Q: What does GGA-PBEsol give for SiSn (space group F-43m, no. 216)?
A: The longitudinal speed of sound in a polycrystal is 4.993 km/s, the transverse speed of sound in a polycrystal is 2.913 km/s and the elastic Debye temperature is 320.9 K.

Q: What does GGA-PBEsol give for rock-salt CaSe (space group Fm-3m, no. 225)?
A: The longitudinal speed of sound in a polycrystal is 5.023 km/s, the transverse speed of sound in a polycrystal is 2.983 km/s and the elastic Debye temperature is 334.8 K.

Task: estimate the PET-MAD-S 1.6 (machine-learned potential) result for Sn5SiGe6 (space group P31m, no. 157).
Answer: longitudinal speed of sound in a polycrystal 4.246 km/s, transverse speed of sound in a polycrystal 2.438 km/s and elastic Debye temperature 267.1 K

Q: What does PET-OMAD-S+D3(BJ) (machine-learned potential) give for Al4AsP3 (space group P-43m, no. 215)?
A: The longitudinal speed of sound in a polycrystal is 6.987 km/s, the transverse speed of sound in a polycrystal is 3.784 km/s and the elastic Debye temperature is 459.4 K.

Q: What does GGA-PBEsol give for Mg2CdC3N6 (space group C2/m, no. 12)?
A: The longitudinal speed of sound in a polycrystal is 6.405 km/s, the transverse speed of sound in a polycrystal is 2.879 km/s and the elastic Debye temperature is 427.7 K.

Task: estimate the PW91 result for FeCu (space group P4/mmm, no. 123).
Answer: longitudinal speed of sound in a polycrystal 5.132 km/s, transverse speed of sound in a polycrystal 2.533 km/s and elastic Debye temperature 370.1 K

Q: What does PBE+D4 give for AlSb (space group F-43m)?
A: The longitudinal speed of sound in a polycrystal is 4.711 km/s, the transverse speed of sound in a polycrystal is 2.630 km/s and the elastic Debye temperature is 283.2 K.
In the lab, AlSb (F-43m) shows a longitudinal speed of sound of 4.91 km/s, a transverse speed of sound of 2.84 km/s and a Debye temperature of 292 K (zincblende, 300 K).

Q: What does PET-MAD-S 1.6 (machine-learned potential) give for Al2Ga4P2As3Sb (space group Cm)?
A: The longitudinal speed of sound in a polycrystal is 5.220 km/s, the transverse speed of sound in a polycrystal is 3.019 km/s and the elastic Debye temperature is 351.1 K.